At the a calculation of effective masses (r²SCAN on HSE06's structure, without spin-orbit coupling) level, Ra2TiO4 in I4/mmm, no. 139 shows a r2SCAN-calculated average mh* of 1.24 m_0, an electron DOS mass of 2.12 m_0, an electron effective mass in the lightest direction of 0.52 m_0, an energy of the next band above the CBM at the same k-point, relative to the CBM of 1.09 eV, a m*_DOS,h of 3.14 m_0 and a hole effective mass in the lightest direction of 0.94 m_0. According to a calculation of effective masses (r²SCAN on HSE06's structure, without spin-orbit coupling), CaZnPH in P3m1 has a r2SCAN-calculated average mh* of 0.45 m_0, an electron DOS mass of 1.32 m_0, an electron effective mass in the lightest direction of 0.38 m_0, a largest principal value of the conduction-band effective mass tensor of 0.93 m_0, an energy of the next band above the CBM at the same k-point, relative to the CBM of 1.49 eV and a m*_DOS,h of 0.43 m_0. At the a calculation of effective masses (r²SCAN on HSE06's structure, without spin-orbit coupling) level, MgHfN2 in R-3m, no. 166 shows a r2SCAN-calculated average mh* of 0.80 m_0, an electron DOS mass of 0.98 m_0, an electron effective mass in the lightest direction of 0.36 m_0, a largest principal value of the conduction-band effective mass tensor of 0.41 m_0, an energy of the next band above the CBM at the same k-point, relative to the CBM of 5.00 eV and a m*_DOS,h of 1.66 m_0. At the a calculation of effective masses (r²SCAN on HSE06's structure, without spin-orbit coupling) level, CuBO2 in I-42d, no. 122 shows a r2SCAN-calculated average mh* of 9.52 m_0, an electron DOS mass of 0.54 m_0, an electron effective mass in the lightest direction of 0.51 m_0, a largest principal value of the conduction-band effective mass tensor of 0.64 m_0, an energy of the next band above the CBM at the same k-point, relative to the CBM of 3.36 eV and a m*_DOS,h of 22.93 m_0. At the a calculation of effective masses (r²SCAN on HSE06's structure, without spin-orbit coupling) level, Mg2Ga3AlN4 in P3m1, no. 156 shows a r2SCAN-calculated average mh* of 0.61 m_0, an electron DOS mass of 1.00 m_0, an electron effective mass in the lightest direction of 0.48 m_0, a largest principal value of the conduction-band effective mass tensor of 0.48 m_0, an energy of the next band above the CBM at the same k-point, relative to the CBM of 0.94 eV and a m*_DOS,h of 3.93 m_0. According to a calculation of effective masses (r²SCAN on HSE06's structure, without spin-orbit coupling), Ba2ZnWO6 in Fm-3m has a r2SCAN-calculated average mh* of 1.06 m_0, an electron DOS mass of 3.47 m_0, an electron effective mass in the lightest direction of 1.58 m_0, a largest principal value of the conduction-band effective mass tensor of 1.58 m_0, an energy of the next band above the CBM at the same k-point, relative to the CBM of 1.00 eV and a m*_DOS,h of 9.88 m_0. At the r2SCAN level, SnGeO3 in R-3, no. 148 shows a r2SCAN-calculated average mh* of 0.60 m_0, an electron DOS mass of 3.60 m_0, an electron effective mass in the lightest direction of 0.74 m_0, a largest principal value of the conduction-band effective mass tensor of 3.00 m_0, an energy of the next band above the CBM at the same k-point, relative to the CBM of 1.22 eV and a m*_DOS,h of 0.62 m_0. According to a calculation of effective masses (r²SCAN on HSE06's structure, without spin-orbit coupling), PbTiO3 in Amm2, no. 38 has a r2SCAN-calculated average mh* of 0.53 m_0, an electron DOS mass of 1.10 m_0, an electron effective mass in the lightest direction of 0.65 m_0, a largest principal value of the conduction-band effective mass tensor of 1.73 m_0, an energy of the next band above the CBM at the same k-point, relative to the CBM of 0.57 eV and a m*_DOS,h of 0.58 m_0. According to a calculation of effective masses (r²SCAN on HSE06's structure, without spin-orbit coupling), rhombohedral LaGaO3 has a r2SCAN-calculated average mh* of 1.51 m_0, an electron DOS mass of 0.52 m_0, an electron effective mass in the lightest direction of 0.39 m_0, a largest principal value of the conduction-band effective mass tensor of 0.60 m_0, an energy of the next band above the CBM at the same k-point, relative to the CBM of 0.56 eV and a m*_DOS,h of 7.41 m_0. According to a calculation of effective masses (r²SCAN on HSE06's structure, without spin-orbit coupling), MgZnO2 in P4/mmm, no. 123 has a r2SCAN-calculated average mh* of 0.92 m_0, an electron DOS mass of 0.27 m_0, an electron effective mass in the lightest direction of 0.27 m_0, a largest principal value of the conduction-band effective mass tensor of 0.27 m_0, an energy of the next band above the CBM at the same k-point, relative to the CBM of 5.00 eV and a m*_DOS,h of 2.68 m_0. At the a calculation of effective masses (r²SCAN on HSE06's structure, without spin-orbit coupling) level, beta-Mg3As2 shows a r2SCAN-calculated average mh* of 0.32 m_0, an electron DOS mass of 0.72 m_0, an electron effective mass in the lightest direction of 0.25 m_0, a largest principal value of the conduction-band effective mass tensor of 0.34 m_0, an energy of the next band above the CBM at the same k-point, relative to the CBM of 3.73 eV and a m*_DOS,h of 0.60 m_0. At the a calculation of effective masses (r²SCAN on HSE06's structure, without spin-orbit coupling) level, LiGe2N3 in Cmc21, no. 36 shows a r2SCAN-calculated average mh* of 2.28 m_0, an electron DOS mass of 0.32 m_0, an electron effective mass in the lightest direction of 0.27 m_0, a largest principal value of the conduction-band effective mass tensor of 0.36 m_0, an energy of the next band above the CBM at the same k-point, relative to the CBM of 1.96 eV and a m*_DOS,h of 4.23 m_0. According to a calculation of effective masses (r²SCAN on HSE06's structure, without spin-orbit coupling), Tl2TeO3 in P63, no. 173 has a r2SCAN-calculated average mh* of 0.82 m_0, an electron DOS mass of 1.78 m_0, an electron effective mass in the lightest direction of 0.88 m_0, a largest principal value of the conduction-band effective mass tensor of 0.89 m_0, an energy of the next band above the CBM at the same k-point, relative to the CBM of 0.58 eV and a m*_DOS,h of 0.83 m_0. According to a calculation of effective masses (r²SCAN on HSE06's structure, without spin-orbit coupling), kyawthuite (BiSbO4) has a r2SCAN-calculated average mh* of 2.18 m_0, an electron DOS mass of 1.45 m_0, an electron effective mass in the lightest direction of 0.45 m_0, a largest principal value of the conduction-band effective mass tensor of 3.40 m_0, an energy of the next band above the CBM at the same k-point, relative to the CBM of 0.74 eV and a m*_DOS,h of 3.86 m_0. According to a calculation of effective masses (r²SCAN on HSE06's structure, without spin-orbit coupling), Pb2ScSbO6 in R3, no. 146 has a r2SCAN-calculated average mh* of 1.10 m_0, an electron DOS mass of 0.83 m_0, an electron effective mass in the lightest direction of 0.39 m_0, a largest principal value of the conduction-band effective mass tensor of 0.40 m_0, an energy of the next band above the CBM at the same k-point, relative to the CBM of 0.94 eV and a m*_DOS,h of 2.94 m_0. According to a calculation of effective masses (r²SCAN on HSE06's structure, without spin-orbit coupling), CaMg2P2 in P-3m1 has a r2SCAN-calculated average mh* of 0.52 m_0, an electron DOS mass of 1.61 m_0, an electron effective mass in the lightest direction of 0.31 m_0, a largest principal value of the conduction-band effective mass tensor of 2.22 m_0, an energy of the next band above the CBM at the same k-point, relative to the CBM of 2.21 eV and a m*_DOS,h of 0.65 m_0.